Within r2SCAN, AgSbSe$_{2}$ (space group P4/mmm, tetragonal) (uniaxial strain ε = +0.75% along [110]) is found to have a density of states N(E) averaged over approximately E$_{F}$ ± 0.2 eV of 0.269 states/eV per atom, a mean Fermi velocity ⟨v$_{F}$⟩ of 4.028 10⁵ m/s, a strain energy E$_{s}$ of 0.394 meV per atom and a tension-positive uniaxial stress of 0.737 GPa.